V6CoSi [Pm-3]; r²SCAN; average QTAIM atomic volume of V 11.2 Å³; average QTAIM atomic volume of Co 16.0 Å³; average QTAIM atomic volume of Si 17.5 Å³
triclinic AgLa4Ru2 [P1]; r²SCAN; average QTAIM atomic volume of La 27.0 Å³; average QTAIM atomic volume of Ru 28.4 Å³; average QTAIM atomic volume of Ag 32.0 Å³
Sn3Te2S [C2/c]; r2SCAN+rVV10; average QTAIM atomic volume of Sn 24.8 Å³; average QTAIM atomic volume of Te 36.6 Å³; average QTAIM atomic volume of S 27.9 Å³
Na2CoU2(C2O4)6·4H2O [P-1]; r2SCAN+U; average QTAIM atomic volume of Na 9.4 Å³; average QTAIM atomic volume of Co 9.5 Å³; average QTAIM atomic volume of U 15.7 Å³; average QTAIM atomic volume of H 1.8 Å³; average QTAIM atomic volume of C 4.9 Å³; average QTAIM atomic volume of O 15.5 Å³
monoclinic Np2O8Pb [C2/m]; r²SCAN; average QTAIM atomic volume of Pb 23.2 Å³; average QTAIM atomic volume of Np 13.8 Å³; average QTAIM atomic volume of O 15.6 Å³
monoclinic Ag2La3Sn4 [C2/m]; r²SCAN; average QTAIM atomic volume of La 25.0 Å³; average QTAIM atomic volume of Ag 24.8 Å³; average QTAIM atomic volume of Sn 32.0 Å³
tetragonal MgRh6W [P4/mmm]; r²SCAN; average QTAIM atomic volume of Mg 5.0 Å³; average QTAIM atomic volume of W 12.8 Å³; average QTAIM atomic volume of Rh 15.9 Å³
tetragonal Au12Mg3V [P4/mmm]; r²SCAN; average QTAIM atomic volume of Mg 5.6 Å³; average QTAIM atomic volume of V 11.1 Å³; average QTAIM atomic volume of Au 20.7 Å³
tetragonal Ir3PdSc4 [P4/mmm]; r²SCAN; average QTAIM atomic volume of Sc 9.8 Å³; average QTAIM atomic volume of Ir 24.2 Å³; average QTAIM atomic volume of Pd 23.4 Å³
orthorhombic Br5NaPuRb2 [Cmc2_1]; r2SCAN+U; average QTAIM atomic volume of Rb 29.6 Å³; average QTAIM atomic volume of Na 10.4 Å³; average QTAIM atomic volume of Pu 25.9 Å³; average QTAIM atomic volume of Br 45.0 Å³
orthorhombic AuScZn [Immm]; r²SCAN; average QTAIM atomic volume of Sc 11.3 Å³; average QTAIM atomic volume of Au 25.7 Å³; average QTAIM atomic volume of Zn 16.4 Å³
monoclinic Br4Cl4Ga2Mn [C2/m]; r2SCAN+U+rVV10; average QTAIM atomic volume of Mn 11.8 Å³; average QTAIM atomic volume of Ga 11.8 Å³; average QTAIM atomic volume of Br 38.5 Å³; average QTAIM atomic volume of Cl 31.0 Å³
monoclinic CaNpS4Tl2 [P2/m]; r2SCAN+rVV10; average QTAIM atomic volume of Tl 29.9 Å³; average QTAIM atomic volume of Ca 13.3 Å³; average QTAIM atomic volume of Np 19.3 Å³; average QTAIM atomic volume of S 29.4 Å³
trigonal FrO8P2Sb [P-3]; r²SCAN; average QTAIM atomic volume of Fr 42.2 Å³; average QTAIM atomic volume of Sb 8.4 Å³; average QTAIM atomic volume of P 2.9 Å³; average QTAIM atomic volume of O 16.2 Å³
orthorhombic CuInMgRh [Pmmm]; r²SCAN; average QTAIM atomic volume of Mg 5.5 Å³; average QTAIM atomic volume of Rh 22.5 Å³; average QTAIM atomic volume of Cu 17.0 Å³; average QTAIM atomic volume of In 17.7 Å³
tetragonal FeRuV2 [P4/mmm]; r²SCAN; average QTAIM atomic volume of V 9.9 Å³; average QTAIM atomic volume of Fe 13.7 Å³; average QTAIM atomic volume of Ru 17.7 Å³